Calculated properties

Task: estimate the PBEsol result for Si: the Si(001) surface with 1 Cl and 2 H added, structure 60e30d.
Answer: energy relative to the initial configuration -5.88 eV